Computed values

Q: What does DFT-PBEsol give for Rb2Ag8Te3Se3 (Pmm2) (on the lattice of Cs2Ag8Te3Se3)?
A: The density of states within about 0.4 eV of the Fermi level is 0.366 states/eV per atom.